Computed values

[HSE06] corundum-type gallium oxide, arsenic substitutional on oxygen (AsO), charge state +5, As relaxed off-center, resembling an interstitial–vacancy pair (remark: rough, as a distortion around the defect is nearly unstable): on-site force constant of As (softest direction) = 14.8 eV/Å², on-site force constant of As (intermediate direction) = 25.5 eV/Å², on-site force constant of As (stiffest direction) = 34.2 eV/Å²